{"compound": "a single Mo adatom on Cu(111) with Ta in a quarter of its top layer", "method": "r2SCAN+rVV10", "remark": "this method missed its lab check on metal adatoms; the adatom is metastable, as it's lower once it enters or rearranges the surface; the adatom is partly embedded, or the surface buckles under it; functionals disagree on its spin; the added element's arrangement is assumed", "energy of adsorption from the free atom (negative for stable adsorption) [eV]": -3.556}